| Formula | Case | Theory | Remark | CQ(⁹¹Zr) [MHz] |
|---|---|---|---|---|
| monoclinic ZrO₂ | Co-on-Zr substitution (Co_Zr), charge -1, spin 2, about C1 symmetry, nucleus: Zr with 7 O at 2.05 to 2.29 Å, 3.82 Å from the atom with the most spin | DD-PBE0 on HSE06 geometries | not checked against measurements | -26.3 |